* reaction of HF2⁻ with Ge(GeH3)(OH)2-H (a germanium cluster model) in water that breaks the Ge–H bond, microsolvated by 3 extra waters, 1 mol/L etchant, associative route: ωB97M-V/C-PCM//B3LYP-D4 (remark: this method missed its lab check) free energy of the pre-reaction complex with respect to the isolated reactants at 25 °C 17.8 kJ mol⁻¹, ΔG‡(TS1) vs. separated reactants (Ge–F formation, 25 °C) 44.5 kJ mol⁻¹, free energy ΔG of the reaction intermediate referenced to infinitely separated reactants (adduct, 25 °C) 36.5 kJ mol⁻¹, free energy of the Ge–H cleavage/H-transfer transition state TS2 at 25 °C relative to the reactants at infinite separation 110.8 kJ mol⁻¹, ΔG of the product complex vs. separated reactants (25 °C) -9.9 kJ mol⁻¹
* monoclinic (P21/c) ZrO2 with Ce on 6.25% of the cation sites, clamped to the polar phase's (111) plane at +3% biaxial strain, in its own lowest orientation, one quasi-random Zr30Ce2O64 cell: PBEsol (remark: not checked against measurements) ΔE vs. polar Pca21 film -44.6 meV per formula unit
* 4H-SiC, interstitial Au atom (Au_i), spin-polarized, total moment 1 μB at charge state +2 and 0 μB at charge state +1, not the lowest-energy structure but a metastable one at charge state +1: HSE06 mass-weighted atomic displacement between the relaxed +2 and +1 charge states 1.33 amu^½ Å, maximum atomic displacement between charge states +2 and +1 0.10 angstrom
* COS adsorbed on Si(100)-(2×1), with one Cl on each dimer atom, coverage 0.85 per nm², intact: rev-vdW-DF2//r²SCAN+rVV10 (remark: not checked against measurements) E_ads (negative for stable adsorption) -0.15 eV
* Al0.67Sc0.33N (wurtzite), Ca content 4.17% and Si content 4.17% of cation sites, zero external stress, single Al28Sc16Si2Ca2N48 SQS cell, concerted ferroelectric switching via layered hexagonal geometry: LDA (remark: not checked against measurements) energy barrier to polarisation reversal, ΔEb 59.1 meV per formula unit, E_reversed − E_initial (dopants fixed in place) 8.6 meV per formula unit, Ps along c (ΔP/2) 109.8 μC cm⁻²
* O-covered Mo(110) (0.50 ML, threefold sites, 2×1), Hf atom (bonded to 3 N and 5 C, and to 2 O of the surface) of intact adsorbed HfCp(NMe2)3, coverage 0.89 × 10¹⁴ cm⁻²: PBEsol ΔSCF on r²SCAN+rVV10 geometries (remark: its lab check passed, but had no case like this; its calibration, in a metal, may not carry over; at best metastable, as a reacted form is lower; less sure for a transition metal in a compound) Hf 4f7/2 BE (vs. EF, one-point calibration to experiment) 16.05 eV
* macedonite (PbTiO3), W atom occupying a Pb lattice site (W_Pb): r2SCAN Bader charge of the W atom in charge state +4 3.16 e, Bader charge of the W atom in charge state +3 2.86 e, Bader charge of the W atom in charge state +2 2.41 e
* a-InGaZnO4, Ga atom (bonded to 4 O; 3.87 Å from the defect) at an O vacancy holding one H (charge +1; as H on metal; the missing O was bonded to 1 In, 2 Ga and 1 Zn; nearest metals Ga at 1.8 Å, Zn at 2.1 Å, In at 2.3 Å, Ga at 2.3 Å and Ga at 3.4 Å): LAK on r²SCAN geometries (remark: such values missed their lab check; a learned potential made the glass) nuclear quadrupole coupling constant C_Q of ⁷¹Ga 27.6 MHz
* wurtzite GaN with 16.7% La on the cation sublattice, (0001) epitaxial film, +1% biaxial strain, alloy modeled by one Ga40La8N48 SQS: r²SCAN+rVV10 volumetric mass density 6.164 g/cc, effective polar phonon frequency perpendicular to c 449 cm^-1, effective polar optical phonon frequency parallel to the c axis 419 cm^-1
* O-site vacancy in 1:5 In:Zn amorphous oxide (cation atomic ratio), average of all samples: HSE06 (relaxed in HSE06) + transition-state theory with r²SCAN prefactors (remark: a learned potential made the glass; not checked against measurements) trap-limited defect diffusivity at 100 °C as log10(D in cm²/s), EF at the CBM, trapping in charge state 0 -18.4, trap-limited defect diffusivity at 200 °C as log10(D in cm²/s), EF at the CBM, trapping in charge state 0 -14.7, trap-limited defect diffusivity at 300 °C as log10(D in cm²/s), EF at the CBM, trapping in charge state 0 -12.3, trap-limited defect diffusivity at 400 °C as log10(D in cm²/s), EF at the CBM, trapping in charge state 0 -10.6
* amorphous multicomponent oxide with In, Ga and Zn cations in a mole ratio of 4:1:1, O atom (bonded to 4 In; 3.46 Å from the defect) at interstitial H (charge -1; as a hydroxyl; nearest metals Ga at 2.4 Å, In at 2.6 Å, In at 2.7 Å, In at 2.8 Å and In at 3.2 Å): HSE06 on r²SCAN geometries (remark: such values missed their lab check; a learned potential made the glass; metals trap two of the electrons, and in HSE06 such forms are almost never as stable as charge +1; includes a lasting rearrangement of the glass) ¹⁷O quadrupolar coupling constant C_Q -1.24 MHz
* B2 YIn in Pm-3m, #221, r2SCAN-optimized geometry: LAK + Boltzmann transport with a constant mean free path (remark: the same calculation in r2SCAN missed its lab check) ordinary Hall coefficient for ωcτ ≪ 1 at 295 K (RH < 0 for electrons) -6.47 ×10⁻¹⁰ m³/C
* B2 ZrRu in Pm-3m, #221, r2SCAN-optimized geometry: LAK average Fermi velocity 8.29 ×10⁵ m/s
* polar orthorhombic ZrO2 with Ti substituting for 18.8% of the cations, cell and ions relaxed to zero stress, single Zr26Ti6O64 SQS cell, single-domain state, 1 along the long axis, 3 along P measured from the fluorite phase: r²SCAN+rVV10 (remark: not checked against measurements; functionals disagree widely) piezoelectric tensor component e33 -3.53 C m⁻²
* Pca2₁ Hf0.5Zr0.5O2 with 18.8% Er on cation sites, compensated by vacancies on 4.69% of O sites, cell and ions relaxed to zero stress, single Hf13Zr13Er6O61 SQS cell, single-domain state, 1 along the long axis, 3 along P measured from the fluorite phase: PBEsol (remark: not checked against measurements; a more distorted form of the stress-free polar phase is lower; functionals disagree widely) d33 -1.3 pm/V, clamped-film piezoelectric coefficient d33,f along c -1.50 pm/V
* formation of MoO2N* and H* from MoO2(NH)* on the Mo/N-terminated β-Mo2N(001) slab: r²SCAN+rVV10//rev-vdW-DF2 (remark: this method puts whole depositions too far uphill) energy change of the surface reaction, each species adsorbed on its own 0.02 eV
* interstitial H in amorphous In-Ga-Zn-O with an In:Ga:Zn atomic ratio of 1:1:2, charge +1, hydroxyl O bonded to Zn at 1.96 and 2.00 Å and In at 2.29 Å, next O at 1.52 Å from H: r2SCAN (remark: a learned potential made the glass; this method's wavenumbers just missed their lab check) calculated harmonic O-H stretch frequency 2629 cm^-1, O–H bond length 1.020 angstrom, net Bader charge of H 0.63 e
* α-cristobalite SiO2(101) with 4.9 NH2 per nm², Si atom (in C3H9Si; bonded to 3 C, and to N of the surface) of the adsorbed product of the step N-H* + SiMe3(NMe2) → N-SiMe3* + HNMe2, coverage 0.61 per nm²: PBEsol ΔSCF on r²SCAN+rVV10 geometries (remark: not checked against measurements; one of several forms of this termination; the surface is metastable, as it has a lower form; the product may have lower forms) chemical shift of the silicon 2p3/2 binding energy relative to Si with one N and 3 C neighbours in N,N-dimethyltrimethylsilylamine vapour -0.92 eV
* reaction C3F3(g) → CF2C(g) + CF(g), parent molecule: trifluoropropargyl radical: CCSD(T)//ωB97X-D3(BJ) (remark: not checked against measurements) bond dissociation energy at 0 K 5.13 eV
* cubic Y2O3, C atom occupying an O lattice site (C_O): r²SCAN with HSE06 band edges zero-phonon line for hole capture in charge state 0 2.86 eV, lattice reorganization energy λ (h⁺ capture, initial q = 0) 1.56 eV, average phonon energy for hole capture in charge state 0 31 meV, lower bound on the Huang–Rhys factor S for hole capture in charge state 0 50.7, classical barrier ΔEb for non-radiative hole capture in the 0 charge state 0.27 eV, full width at half maximum of the emission band at 300 K for hole capture at charge 0 0.71 eV
* the gas-phase dissociative ionization e⁻ + SiCl(OH)2 → SiCl(OH) + OH⁺ + 2 e⁻: B2GP-PLYP-D3(BJ)//ωB97X-D3(BJ) (remark: not checked against measurements) thermodynamic energy threshold E_thr at 0 K 16.38 eV
* lone Sr atom on a substrate-free pristine InSe single layer: rev-vdW-DF2 on r²SCAN+rVV10 geometries (remark: the same calculation in r2SCAN+rVV10 missed its lab check; may not be converged; a lower state that displaces an atom of the sheet isn't counted) E_bind at the most favourable binding site, free-atom reference, positive when bound 1.62 eV
* gaseous Co(EtCp)2, name: bis(ethylcyclopentadienyl)cobalt: ωB97M-V//ωB97X-D3(BJ) weight of Co-centered 3d orbitals in the relaxed anion's excess-electron orbital 89 %, weight of C-centered 2p orbitals in the relaxed anion's excess-electron orbital 9 %, RMS orbital radius of the additional electron in the relaxed negative ion 1.1 angstrom
* wet chemical oxidation of the Ge-Si bond in SiGe (cluster model Ge(SiH3)(OH)2-SiH3) by HO2⁻ in water, 3 extra explicit H2O, [etchant] = 1 M, multistep oxidation pathway: LC-ωPBE-D3(BJ)/SMD//B3LYP-D4 (remark: this method missed its lab check; no saddle was found, so a constrained structure stands in for it) ΔG‡(TS1) vs. separated reactants (Ge–O formation, 25 °C) 26.8 kJ mol⁻¹
* removal of one neutral CF3 fragment from the free Mg(CF3)Cl⁻ ion to leave MgCl⁻: ωB97M-V//ωB97X-D3(BJ) (remark: not checked against measurements) E_diss at 0 K 2.40 eV
* H diffusion in bulk Ru: PBEsol (remark: the same calculation in r2SCAN missed its lab check) activation enthalpy of diffusion, including any defect formation enthalpy 0.58 eV
* aqueous reaction HF + H16Si10 (SMILES [SiH2]1[SiH]2[SiH2][SiH]3[SiH2][SiH]1[SiH2][SiH]([SiH2]2)[SiH2]3) → H17FSi10 (SMILES F[SiH]1[SiH2][SiH]2[SiH2][SiH]([SiH3])[SiH2][SiH]([SiH2]1)[SiH2]2), purely implicit solvation in pure water, undissociated molecules at 1 M: ωB97M-V/SMD//B3LYP-D4 (remark: checked against only a few measurements; the continuum hydrates HF too weakly) free-energy change ΔG from reactants to products at 25 °C -56.3 kJ mol⁻¹, electronic reaction energy -82.7 kJ mol⁻¹
* LuNi2Si2 in I4/mmm, #139: r²SCAN + SOC + Boltzmann transport (remark: the same calculation in r2SCAN missed its lab check) EMFP at 295 K, ∥ a (ρλ product / phonon-limited resistivity) 5.51 nm, EMFP at 295 K, ∥ c (ρλ product / phonon-limited resistivity) 6.43 nm, current-weighted electron mean free path along the a axis at 295 K 6.58 nm, current-weighted electron mean free path along the c axis at 295 K 7.33 nm
* Al in Fm-3m, #225, uniaxial strain εzz, z ⊥ (100), εxx = εyy = εxy = 0: PBEsol (remark: past the first instability in r2SCAN) true stress σ at a tensile strain of 42% 12.9 GPa
* gas-phase dissociative ionization e⁻ + GaH2(OMe) → GaH2⁺ + OCH3 + 2 e⁻: CCSD(T)//ωB97X-D3(BJ) (remark: not checked against measurements) thermodynamic energy threshold E_thr at 0 K 11.13 eV
* amorphous In-Ga-Zn oxide (In:Ga:Zn = 1:3:2), O atom (bonded to 1 In, 1 Ga and 1 Zn; 3.82 Å from the defect) at interstitial H (charge +1; as a hydroxyl; nearest metals Ga at 2.4 Å, Zn at 2.5 Å, Zn at 2.8 Å, Zn at 2.9 Å and Zn at 2.9 Å): r2SCAN (remark: not checked against measurements; a learned potential made the glass; without the cell's charged background, about 0.2 eV higher per unit of positive charge; with the core hole its sign may differ) initial-state O 1s core-level binding energy shift relative to the O average in the defect-free film 0.13 eV, initial-state O 1s core-level shift (CLS) from the same atom's binding energy in the pristine structure -0.06 eV
* K3Au5Pb in Imma, #74, r²SCAN meta-GGA geometry, axes labelled b, c, a from longest to shortest: LAK + Boltzmann transport with a constant relaxation time (remark: the same calculation in r2SCAN missed its lab check on Hall coefficients for a constant mean free path; a component's sign depends on the scattering that is assumed; so anisotropic that a polycrystal's value can lie far from the mean) initial slope dρ_H/dB of the ordinary Hall resistivity for B ∥ a at 295 K (negative if electron-like) -53.8 ×10⁻¹⁰ m³/C, ordinary RH at 295 K (H ∥ b, low-field limit, negative if electron-like) 4.39 ×10⁻¹⁰ m³/C, low-field ordinary Hall coefficient RH at 295 K for B ∥ c -15.0 ×10⁻¹⁰ m³/C, ordinary ⟨RH⟩ (295 K, B → 0, orientation average) -21.5 ×10⁻¹⁰ m³/C